WPd3Cu2 (space group P4/mmm), (110) surface, 3.9 Å film / r²SCAN / average nearest-neighbour interatomic distance 2.549 Å / extent of the slab's atomic coordinates along the surface normal 2.047 Å / minimum interatomic distance 2.532 Å
tetragonal TlS (space group I4/mcm), (100) surface, 3.8 Å film / r²SCAN / average nearest-neighbour interatomic distance 2.729 Å / extent of the slab's atomic coordinates along the surface normal 2.335 Å / minimum interatomic distance 2.571 Å
Mg3Y4Ru2 intermetallic (space group #10), (110) slab, film 3.4 angstroms in thickness / r²SCAN / average nearest-neighbour interatomic distance 2.581 Å / extent of the slab's atomic coordinates along the surface normal 4.337 Å / minimum interatomic distance 2.322 Å
YHf4Co5 intermetallic (space group #123), (101) slab, film 9.2 angstroms in thickness / r²SCAN / average nearest-neighbour interatomic distance 2.625 Å / extent of the slab's atomic coordinates along the surface normal 8.616 Å / minimum interatomic distance 2.482 Å
CsYCdBr6 (space group P312), (11-20) surface, 3.6 Å film / HSE06 / average nearest-neighbour interatomic distance 2.712 Å / extent of the slab's atomic coordinates along the surface normal 3.674 Å / minimum interatomic distance 2.521 Å
MnTe2 (manganese telluride) (space group #164), atomically thin sheet, 3 monolayers / rVV10 / average nearest-neighbour interatomic distance 2.723 Å / vertical height h between the lowest and highest atoms 15.38 Å / average interlayer distance d 6.142 Å
PtNbS2Se2 (space group #6), atomically thin sheet, 5 monolayers / r2SCAN+D3(BJ) / average nearest-neighbour interatomic distance 2.457 Å / vertical height h between the lowest and highest atoms 27.12 Å / average interlayer distance d 5.942 Å
Fe5Co3 intermetallic (space group #139), (100) slab, film 7.9 angstroms in thickness / r²SCAN / average nearest-neighbour interatomic distance 2.415 Å / extent of the slab's atomic coordinates along the surface normal 6.278 Å / minimum interatomic distance 2.377 Å
MoCsTeO6(11-20) slab (space group #149), film 8.0 angstroms in thickness / r²SCAN / average nearest-neighbour interatomic distance 1.989 Å / extent of the slab's atomic coordinates along the surface normal 8.334 Å / minimum interatomic distance 1.696 Å
Mg2PdAl intermetallic (space group #194), (0001) slab, film 8.6 angstroms in thickness / r²SCAN / average nearest-neighbour interatomic distance 2.675 Å / extent of the slab's atomic coordinates along the surface normal 7.009 Å / minimum interatomic distance 2.533 Å
Y5HfN6 (yttrium hafnium nitride) (space group #12), (010) slab, film 15.2 angstroms in thickness / r²SCAN / average nearest-neighbour interatomic distance 2.292 Å / extent of the slab's atomic coordinates along the surface normal 13.50 Å / minimum interatomic distance 2.086 Å
Au3Sn2Bi intermetallic (space group #11), (100) slab, film 14.4 angstroms in thickness / r²SCAN / average nearest-neighbour interatomic distance 2.799 Å / extent of the slab's atomic coordinates along the surface normal 13.71 Å / minimum interatomic distance 2.723 Å
Ru3Ir intermetallic (space group #44), (100) slab, film 5.4 angstroms in thickness / r²SCAN / average nearest-neighbour interatomic distance 2.522 Å / extent of the slab's atomic coordinates along the surface normal 3.849 Å / minimum interatomic distance 2.498 Å
Ti4CoCu3 intermetallic (space group #107), (100) slab, film 4.3 angstroms in thickness / r²SCAN / average nearest-neighbour interatomic distance 2.373 Å / extent of the slab's atomic coordinates along the surface normal 2.350 Å / minimum interatomic distance 2.115 Å
Sc2SnN (scandium tin nitride) (space group #194), (11-20) slab, film 4.9 angstroms in thickness / r²SCAN / average nearest-neighbour interatomic distance 2.322 Å / extent of the slab's atomic coordinates along the surface normal 3.253 Å / minimum interatomic distance 2.044 Å
Sc3CoAl3Sn2 intermetallic (space group #189), (10-10) slab, film 18.0 angstroms in thickness / r²SCAN / average nearest-neighbour interatomic distance 2.628 Å / extent of the slab's atomic coordinates along the surface normal 16.50 Å / minimum interatomic distance 2.497 Å
LiMnF4 (space group P21/c), (010) surface, 4.6 Å film / HSE06 / average nearest-neighbour interatomic distance 1.830 Å / extent of the slab's atomic coordinates along the surface normal 4.201 Å / minimum interatomic distance 1.808 Å
AlTe (aluminum telluride) (space group #12), atomically thin sheet, 1-layer / r2SCAN+D3(BJ) / average nearest-neighbour interatomic distance 2.604 Å / vertical height h between the lowest and highest atoms 5.654 Å / lattice constant a 4.094 Å / b 23.57 Å
Ag5SnSe6 (silver tin selenide) (space group #12), (010) slab, film 5.8 angstroms in thickness / r²SCAN / average nearest-neighbour interatomic distance 2.625 Å / extent of the slab's atomic coordinates along the surface normal 3.618 Å / minimum interatomic distance 2.590 Å
CaCuAs (calcium copper arsenide) (space group #187), (11-20) slab, film 4.1 angstroms in thickness / r²SCAN / average nearest-neighbour interatomic distance 2.476 Å / extent of the slab's atomic coordinates along the surface normal 1.965 Å / minimum interatomic distance 2.280 Å
ScMn2Al5 intermetallic (space group #139), (100) slab, film 7.8 angstroms in thickness / r²SCAN / average nearest-neighbour interatomic distance 2.671 Å / extent of the slab's atomic coordinates along the surface normal 6.372 Å / minimum interatomic distance 2.580 Å
HfSn2Se6 (hafnium tin selenide) (space group #162), atomically thin sheet, 3 monolayers / HSE06+D3 / average nearest-neighbour interatomic distance 2.691 Å / vertical height h between the lowest and highest atoms 15.94 Å / average interlayer distance d 6.405 Å
NbPt3 intermetallic, (100) surface slab, ~9 Å thick, outermost Pt replaced by Pd / PBEsol / average nearest-neighbour interatomic distance 2.672 Å / vertical height h between the lowest and highest atoms 6.854 Å / nearest-neighbor distance between a substituted site and the rest of the film 2.713 Å
CdI2-type SiS2, atomically thin sheet, 2 monolayers / HSE06+D3 / average nearest-neighbour interatomic distance 2.289 Å / vertical height h between the lowest and highest atoms 8.618 Å / average interlayer distance d 6.010 Å